First-principles data

Within r²SCAN, Co₃GaAl₂ (P4/mmm) is found to have a vibrational free energy (50 K) of 47 meV/atom, a vibrational free energy (100 K) of 46 meV/atom, a vibrational free energy (200 K) of 36 meV/atom, a vibrational free energy (298 K) of 16 meV/atom, a vibrational free energy (600 K) of -83 meV/atom and a vibrational free energy (1000 K) of -274 meV/atom.
Within r²SCAN, hexagonal BaTcO₃ is found to have a vibrational free energy (50 K) of 58 meV/atom, a vibrational free energy (100 K) of 56 meV/atom, a vibrational free energy (200 K) of 45 meV/atom, a vibrational free energy (298 K) of 25 meV/atom, a vibrational free energy (600 K) of -72 meV/atom and a vibrational free energy (1000 K) of -257 meV/atom.
Ca2SeS (P4/mmm) was studied in r²SCAN, where its vibrational free energy (50 K) equals 32 meV/atom, its vibrational free energy (100 K) equals 29 meV/atom, its vibrational free energy (200 K) equals 12 meV/atom, its vibrational free energy (298 K) equals -16 meV/atom, its vibrational free energy (600 K) equals -144 meV/atom and its vibrational free energy (1000 K) equals -373 meV/atom.
HfCrSi (Pnma) was studied in r²SCAN, where its vibrational free energy (50 K) equals 42 meV/atom, its vibrational free energy (100 K) equals 39 meV/atom, its vibrational free energy (200 K) equals 25 meV/atom, its vibrational free energy (298 K) equals 1 meV/atom, its vibrational free energy (600 K) equals -113 meV/atom and its vibrational free energy (1000 K) equals -323 meV/atom.
Within r2SCAN+U, BaCoV2O8 (P-3) is found to have a vibrational free energy (50 K) of 73 meV/atom, a vibrational free energy (100 K) of 71 meV/atom, a vibrational free energy (200 K) of 61 meV/atom, a vibrational free energy (298 K) of 45 meV/atom, a vibrational free energy (600 K) of -41 meV/atom and a vibrational free energy (1000 K) of -210 meV/atom.
Within r2SCAN+rVV10, Tl3Sc3PaS8 (R-3m) is found to have a vibrational free energy (50 K) of 31 meV/atom, a vibrational free energy (100 K) of 25 meV/atom, a vibrational free energy (200 K) of 3 meV/atom, a vibrational free energy (298 K) of -29 meV/atom, a vibrational free energy (600 K) of -171 meV/atom and a vibrational free energy (1000 K) of -419 meV/atom.
LiGeBO₄ (I4̄) was studied in r²SCAN, where its vibrational free energy (50 K) equals 98 meV/atom, its vibrational free energy (100 K) equals 98 meV/atom, its vibrational free energy (200 K) equals 93 meV/atom, its vibrational free energy (298 K) equals 83 meV/atom, its vibrational free energy (600 K) equals 22 meV/atom and its vibrational free energy (1000 K) equals -110 meV/atom.
tetragonal Mo5Si3 (I4/mcm) was studied in r²SCAN, where its vibrational free energy (50 K) equals 46 meV/atom, its vibrational free energy (100 K) equals 44 meV/atom, its vibrational free energy (200 K) equals 32 meV/atom, its vibrational free energy (298 K) equals 11 meV/atom, its vibrational free energy (600 K) equals -94 meV/atom and its vibrational free energy (1000 K) equals -291 meV/atom.
BaPt₄As₆ (C2/c) was studied in r²SCAN, where its vibrational free energy (50 K) equals 31 meV/atom, its vibrational free energy (100 K) equals 27 meV/atom, its vibrational free energy (200 K) equals 8 meV/atom, its vibrational free energy (298 K) equals -22 meV/atom, its vibrational free energy (600 K) equals -157 meV/atom and its vibrational free energy (1000 K) equals -395 meV/atom.
Ba₄P₂S (Fd3̄m) was studied in r2SCAN+rVV10, where its vibrational free energy (50 K) equals 21 meV/atom, its vibrational free energy (100 K) equals 14 meV/atom, its vibrational free energy (200 K) equals -13 meV/atom, its vibrational free energy (298 K) equals -52 meV/atom, its vibrational free energy (600 K) equals -216 meV/atom and its vibrational free energy (1000 K) equals -493 meV/atom.
Within r²SCAN, Ta2O5 (Cmcm) is found to have a vibrational free energy (50 K) of 72 meV/atom, a vibrational free energy (100 K) of 70 meV/atom, a vibrational free energy (200 K) of 60 meV/atom, a vibrational free energy (298 K) of 43 meV/atom, a vibrational free energy (600 K) of -43 meV/atom and a vibrational free energy (1000 K) of -212 meV/atom.
Na₂LiGaAs₂ (Cmce) was studied in r²SCAN, where its vibrational free energy (50 K) equals 33 meV/atom, its vibrational free energy (100 K) equals 29 meV/atom, its vibrational free energy (200 K) equals 10 meV/atom, its vibrational free energy (298 K) equals -19 meV/atom, its vibrational free energy (600 K) equals -150 meV/atom and its vibrational free energy (1000 K) equals -384 meV/atom.
BaCo₄Sb₂O₁₂ (I4/m) was studied in r2SCAN+U, where its vibrational free energy (50 K) equals 79 meV/atom, its vibrational free energy (100 K) equals 78 meV/atom, its vibrational free energy (200 K) equals 72 meV/atom, its vibrational free energy (298 K) equals 59 meV/atom, its vibrational free energy (600 K) equals -13 meV/atom and its vibrational free energy (1000 K) equals -163 meV/atom.
magnesium monosulfide (F4̄3m) was studied in r²SCAN, where its vibrational free energy (50 K) equals 46 meV/atom, its vibrational free energy (100 K) equals 44 meV/atom, its vibrational free energy (200 K) equals 32 meV/atom, its vibrational free energy (298 K) equals 10 meV/atom, its vibrational free energy (600 K) equals -96 meV/atom and its vibrational free energy (1000 K) equals -294 meV/atom.
Within r²SCAN, Sr₂(O₂)F₂ (C2/m) is found to have a vibrational free energy (50 K) of 47 meV/atom, a vibrational free energy (100 K) of 44 meV/atom, a vibrational free energy (200 K) of 31 meV/atom, a vibrational free energy (298 K) of 9 meV/atom, a vibrational free energy (600 K) of -101 meV/atom and a vibrational free energy (1000 K) of -304 meV/atom.
Rb₂SrP₂O₇ (C2/c) was studied in r²SCAN, where its vibrational free energy (50 K) equals 76 meV/atom, its vibrational free energy (100 K) equals 73 meV/atom, its vibrational free energy (200 K) equals 59 meV/atom, its vibrational free energy (298 K) equals 37 meV/atom, its vibrational free energy (600 K) equals -62 meV/atom and its vibrational free energy (1000 K) equals -247 meV/atom.